Simulation summary

With PBEsol ΔSCF on r2SCAN+rVV10 geometries, we obtain for a surface Al atom (bonded to 6 Ru and 3 Al, and to Si of the adsorbate; 0.1 Å below the adsorbate-free surface's top heavy atom; one of 2 alike) beside intact adsorbed SiH3 on bare RuAl(110) (coverage 1.00 per nm²) (remark: its lab check passed, but had no case like this; partly dissociated, with a bond stretched by over 18%; at best metastable, as a reacted form is lower) an EB(Al 2p3/2) − EB(substrate Al 2p3/2) of 0.06 eV.
With HSE06 ΔSCF on r2SCAN+rVV10 geometries, we obtain for a surface Al atom (bonded to 5 O, and to N of the adsorbate; 1.8 Å below the adsorbate-free surface's top heavy atom) beside intact adsorbed HNEt2 on a-Al2O3 (7.2 OH/nm²) (surface concentration Γ = 0.90 nm⁻²) (remark: one small patch, and a learned potential made the glass; the surface is metastable, as it has a lower form) an EB(Al 2p3/2) − EB(substrate Al 2p3/2) of 0.61 eV.
Calculations on an Al atom (bonded to 3 Cl, and to O of the surface) of intact adsorbed AlCl3 on α-cristobalite SiO2(101) with a surface Si–CH3 density of 4.9 nm⁻² (surface concentration Γ = 0.61 nm⁻²) with HSE06 ΔSCF on r2SCAN+rVV10 geometries (remark: not checked against measurements) yield an Al 2p3/2 XPS peak shift in binding energy, referenced to Al with 3 bonded Cl neighbours in AlCl3 vapour of -2.46 eV.
With PBEsol ΔSCF on r2SCAN+rVV10 geometries, we obtain for an Al atom (in C2H6Al; bonded to 2 C, and to 2 N of the surface) of the adsorbed product of the step N-H* + AlMe3 → N-AlMe2* + CH4 on AlN(10-10) with one NH2 adsorbed at each top-layer Al site and one H at each top-layer N site (surface concentration Γ = 1.08 nm⁻²) (remark: not checked against measurements; the product may have lower forms) an Al 2p3/2 core-level shift vs. Al bonded to 3 C in gas-phase Al(CH3)3 of -2.29 eV.
With r2SCAN ΔSCF on r2SCAN+rVV10 geometries, we obtain for a surface Al atom (bonded to 6 Ni and 4 Al, and to I of the adsorbate; level with the adsorbate-free surface's top heavy atom; one of 2 alike) beside reacted TiI4 (split into I3Ti (on Ni) and I (on Al and Ni)) on pristine NiAl(110) (surface concentration Γ = 1.08 nm⁻²) (remark: its lab check passed, but had no case like this; other products may be lower) an EB(Al 2p3/2) − EB(substrate Al 2p3/2) of 0.22 eV, an Al 2p3/2 CLS in the initial-state approximation, relative to the substrate peak of 0.45 eV and an Al 2p3/2 XPS shift due to final-state effects, measured from the substrate's own peak of -0.23 eV.
Calculations on an Al atom (in C2H6Al; bonded to 2 C, and to Ge and Si of the surface) of reacted AlMe3 (split into C2H6Al (on Ge and Si) and CH3 (on Si)) on clean Si0.5Ge0.5(100)-p(2×2) with buckled dimers (surface concentration Γ = 0.82 nm⁻²) with HSE06 ΔSCF on r2SCAN+rVV10 geometries (remark: not checked against measurements; one random arrangement of the alloy; other products may be lower) yield an Al 2p3/2 core-level shift vs. Al bonded to 3 C in gas-phase Al(CH3)3 of -0.26 eV.
With r2SCAN ΔSCF on r2SCAN+rVV10 geometries, we obtain for an Al atom (bonded to 3 C, and to O of the surface) of intact adsorbed AlEt3 on Ru(0001), with a quarter layer of O in hcp hollows (2×2) (coverage 0.99 per nm²) (remark: not checked against measurements) a core-level Al 2p3/2 binding-energy shift (relative to Al bonded to 3 C in gaseous AlEt3, after adding the adsorbate-free surface's work function) of -1.89 eV, an initial-state part of the Al 2p3/2 shift (relative to Al bonded to 3 C in gaseous AlEt3, after adding the adsorbate-free surface's work function) of 0.16 eV and a final-state (screening) part of the Al 2p3/2 shift (relative to Al bonded to 3 C in gaseous AlEt3, after adding the adsorbate-free surface's work function) of -2.05 eV.
With RPBE ΔSCF on r2SCAN+rVV10 geometries, we obtain for an Al atom (bonded to O and 2 C, and to O of the surface) of intact adsorbed AlMe2(OiPr) on O(2×1)/Mo(110) with threefold-hollow adsorption at θ_O = 0.5 (surface concentration Γ = 0.89 nm⁻²) (remark: not checked against measurements; at best metastable, as a reacted form is lower) a core-level Al 2p3/2 binding-energy shift (relative to Al bonded to O and 2 C in gaseous AlMe2(OiPr), after adding the adsorbate-free surface's work function) of -1.20 eV.
Calculations on an Al atom (in CH3Al; bonded to C, and to 3 Si of the surface) of reacted AlHMe2 (split into CH4Al (on Si) and CH3 (on Si)) on pristine p(2×2)-reconstructed Si(100) with buckled dimers (surface concentration Γ = 0.85 nm⁻²) with HSE06 ΔSCF on r2SCAN+rVV10 geometries (remark: not checked against measurements; other products may be lower) yield a core-level Al 2p3/2 binding-energy shift (relative to Al bonded to H and 2 C in gaseous AlHMe2) of -1.21 eV.
With HSE06 ΔSCF on r2SCAN+rVV10 geometries, we obtain for an Al atom (bonded to 3 Cl, and to N of the surface) of intact adsorbed AlCl3 on bare β-Si3N4(0001) (coverage 0.67 per nm²) (remark: not checked against measurements; the surface is metastable, as it has a lower form; at best metastable, as a reacted form is lower) an Al 2p3/2 XPS peak shift in binding energy, referenced to Al with 3 bonded Cl neighbours in AlCl3 vapour of -1.35 eV.